DFT results

[RPBE at r2SCAN's lattice] α-quartz SiO2, S(O)-V(Si) complex, defect charge 0, C1 point symmetry (remark: the defect's name may not fit its relaxed structure): mean separation of the defect's sulfur atom from 2 neighbouring oxygen atoms = 1.629 angstrom